Calculated properties

r²SCAN+U gives Ni3Cu2O8 (space group C2/m, #12) a total magnetic moment per atom of 0.00 μ_B/atom.